Calculated properties

Q: What does PBEsol give for Ti4Sr4O11 (space group Pmm2, orthorhombic)?
A: The lattice constant a is 5.513 Å, the lattice parameter b is 7.762 Å and the lattice constant c is 5.519 Å.

Task: estimate the r2SCAN result for BiIn2Ca (space group P4/mmm, tetragonal).
Answer: lattice constant a 4.666 Å and lattice constant c 5.136 Å